Calculated properties

formula; symmetry; system; method; remark; result
Hf2NbIn; Cmcm; -; optPBE-vdW; -; DOS within ~0.2 eV of EF 0.921 states/eV per atom
Np2Rh2Sn; P4/mbm; -; rVV10; -; "DOS within ~0.2 eV of EF 1.884 states/eV per atom; spin polarization near EF 68.85 %; maximum spin magnetic moment on a single atom 3.070 μ_B"
Sr2Au3ZnGa4; P-4m2; -; GGA-PBEsol; -; DOS within ~0.2 eV of EF 0.436 states/eV per atom
Co2CuAl3; P3m1; -; TPSS; -; "DOS within ~0.2 eV of EF 0.597 states/eV per atom; spin polarization near EF -48.84 %; maximum spin magnetic moment on a single atom 1.870 μ_B"
V3Re2Al; P4/mmm; on the lattice of V3Ta2Al; r2SCAN meta-GGA; -; "DOS within ~0.2 eV of EF 0.647 states/eV per atom; spin polarization near EF 55.86 %; maximum spin magnetic moment on a single atom 1.120 μ_B"
1T-silicon ditelluride; P-3m1; under uniaxial strain of +1.5% in the [11-20] direction; r2SCAN+rVV10; -; "DOS within ~0.2 eV of EF 0.391 states/eV per atom; average vF 5.117 10⁵ m/s"
WRh2Al3; P4/mmm; -; vdW-DF-cx; -; DOS within ~0.2 eV of EF 0.630 states/eV per atom
SrRhIrGe2; I-4m2; ε_biax = +1.5% in the (110) plane; N12; -; "DOS within ~0.2 eV of EF 0.304 states/eV per atom; strain energy 5.186 meV/atom; average in-plane normal stress (+ tensile, − compressive) 3.160 GPa"
Hf5CoZn4; P4/mmm; -; r2SCAN+rVV10; -; DOS within ~0.2 eV of EF 0.457 states/eV per atom
MgPd6Al; P4/mmm; -; HSE06 hybrid DFT; -; DOS within ~0.2 eV of EF 0.658 states/eV per atom
MoCu2; I4/mmm; -; DFT-LDA; -; "DOS within ~0.2 eV of EF 0.640 states/eV per atom; average vF 5.286 10⁵ m/s"
PdCu2Zn2; R-3m; -; optB88-vdW; -; DOS within ~0.2 eV of EF 0.256 states/eV per atom
Sc2SiSe; Cmcm; -; r2SCAN meta-GGA; -; DOS within ~0.2 eV of EF 0.449 states/eV per atom
RhCu3; I4/mmm; +3.6% shear deformation between [100] and [001]; r2SCAN meta-GGA; -; "DOS within ~0.2 eV of EF 0.594 states/eV per atom; average vF 2.252 10⁵ m/s; strain energy 4.867 meV/atom; shear stress σs 3.515 GPa"
AlPbSb; P-3m1; -; r2SCAN+rVV10; -; DOS within ~0.2 eV of EF 0.162 states/eV per atom
Hf3Zr3CoSb2; P-62m; -; SG4; -; "DOS within ~0.2 eV of EF 0.754 states/eV per atom; Voigt–Reuss–Hill shear modulus 79.03 GPa; Young's modulus (Voigt–Reuss–Hill average) 197.6 GPa; second-order elastic constant C11 233.6 GPa; second-order elastic constant C12 91.81 GPa; second-order elastic constant C13 83.13 GPa"
C15 ScCo2; -; lattice parameters set to UCo2 values; HSE06 hybrid DFT; -; "DOS within ~0.2 eV of EF 0.317 states/eV per atom; spin polarization near EF -28.88 %; maximum spin magnetic moment on a single atom 1.547 μ_B"
Ni3Cd; Pmm2; -; HSE06 hybrid DFT; -; "DOS within ~0.2 eV of EF 0.308 states/eV per atom; spin polarization near EF -17.96 %; maximum spin magnetic moment on a single atom 0.925 μ_B"
Y4Si5Ge; C2/m; +0.5% uniaxial strain along [001]; BEEF-vdW; -; DOS within ~0.2 eV of EF 0.285 states/eV per atom
Pd2Ni3In2; C2/m; +4.5% shear deformation between [100] and [010]; HSEsol; -; "DOS within ~0.2 eV of EF 0.378 states/eV per atom; strain energy 5.586 meV/atom; shear stress σs 2.977 GPa"
La2Ru2CPb2; C2/m; at 2 GPa; TASK; -; DOS within ~0.2 eV of EF 0.438 states/eV per atom
InB3N3Sb; Cm; -; HSE06 hybrid DFT; doubtful: it relaxed to a cell whose proportions differ from the given one's by over 8%; DOS within ~0.2 eV of EF 0.174 states/eV per atom
Cu5AuSn2; Amm2; -; LDA+SOC; -; DOS within ~0.2 eV of EF 0.264 states/eV per atom
Ru5Pt4Mn; P4/mmm; lattice parameters set to Fe5Pt4Mn values; HSE06 hybrid DFT; -; DOS within ~0.2 eV of EF 0.932 states/eV per atom